Simulation summary

## orthorhombic MnCO3 (space group Pnma, no. 62)
r²SCAN+SOC results
magnetic anisotropy constant: 0.038 MJ/m³
magnetic anisotropy energy: 0.013 meV per magnetic atom

## YbCo4P12 (space group Im-3)
r²SCAN results
mean spins with what they induce (Co): 0.26 μB

## monoclinic HfO2, Nb on the Hf site paired with an O interstitial
r²SCAN results
remark: Nb_Hf–O_i(+1) is lower with its parts further apart
transition level above valence band (+2/+1): 0.23 eV
transition level above valence band (+1/-1): 1.26 eV

## orthorhombic YVFe10Co (space group Imm2, no. 44)
r²SCAN+SOC results
magnetic anisotropy constant: 0.62 MJ/m³
magnetic anisotropy energy: 0.055 meV per magnetic atom
magnetic anisotropy field: 0.94 T
magnetic hardness parameter: 0.53
bound on the energy product: 538 kJ/m³

## LaO(O2) (space group Cmcm)
r²SCAN shifted to the HSE06 gap results
refractive index at long wavelengths: 2.40
electronic permittivity: 5.78
refractive index at 589 nm: 3.25
birefringence at long wavelengths: 0.449
birefringence at 589 nm: 2.344
onset of direct absorption at 1 per μm: 1.95 eV

## tetragonal K2AgAuF6 (space group I4/mmm, no. 139)
r²SCAN shifted to the HSE06 gap results
direct absorption at 589 nm: 34 per μm

## monoclinic Rb2CdNp3S8 (space group Cm, no. 8), 237Np Mössbauer spectrum
r²SCAN+rVV10 results
mean isomer shift against NpAl2: -4 mm/s

## hexagonal Zr3FeAl3Ge2 (space group P-62m, no. 189)
r²SCAN+SOC results
orbital moments (spins along c, Zr): -0.007 μB
orbital moments (spins along c, Fe): 0.045 μB
orbital moments (spins along [210], Fe): 0.039 μB

## monoclinic LiV5Cl12 (space group C2/m, no. 12)
r²SCAN results
Curie Weiss temperature: -147 K

## Hf4AuC2Sb (space group P-6m2), 197Au Mössbauer spectrum
r²SCAN results
quadrupole splitting (Au): -4.82 mm/s
field gradient Vzz (Au): -45.4 ×10²¹ V/m²
field gradient's asymmetry (Au): 0.00

## orthorhombic TaIrCu (space group Imm2, no. 44)
r²SCAN results
field gradient Vzz (Ir): 12.8 ×10²¹ V/m²
field gradient's asymmetry (Ir): 0.67

## IrPdGe2 (space group Pmn21)
r²SCAN results
field gradient Vzz (Ir): 9.77 ×10²¹ V/m²
field gradient's asymmetry (Ir): 0.72
quadrupole coupling size (Ir): 193 MHz
highest NQR line (Ir): 104 MHz